r2SCAN ΔSCF gives an O atom (of a hydroxyl; neighbours In at 2.26 Å (which has 6 O), In at 2.30 Å (6 O), In at 2.46 Å (6 O); H at 0.970 Å; 0.97 Å from the defect) at interstitial H (charge -1; as a hydroxyl; nearest metals In at 2.5 Å, In at 2.7 Å, Zn at 2.7 Å, In at 2.7 Å and In at 2.9 Å) in InGaZnO$_4$ in a low-density amorphous state at 5.53 g/cm³ (remark: a learned potential made the glass; metals trap two of the electrons, and in HSE06 such forms are almost never as stable as charge +1; includes a lasting rearrangement of the glass; without the cell's charged background, about 0.2 eV higher per unit of positive charge) an O 1s core-level binding energy shift relative to the O average in the defect-free film of 0.70 eV.